formula  space group  system  theory  result
Co2TiSi2  I4/mmm  -  DFT (PBEsol)  mean atomic volume 12.5 A^3/atom
IrGeP  Pmn2$_1$  -  r2SCAN meta-GGA  enthalpy of formation -0.54 eV per atom
Cs$_2$MnCdBr$_6$  P-3m1  superlattice period 1 + 1  r2SCAN+rVV10  CBM effective mass 0.66 m_e
Nb3S  Pm-3n  -  AM05  mean atomic volume 15.7 A^3/atom